crystal; theory; N(E) within ~0.2 eV of E_F [states/eV per atom]; Fermi-surface average of v_F [10⁵ m/s]; energy difference ΔE with respect to the P-6m2 phase [meV per atom]
B2 titanium monoaluminide; r²SCAN; 0.955; 3.148; -39.15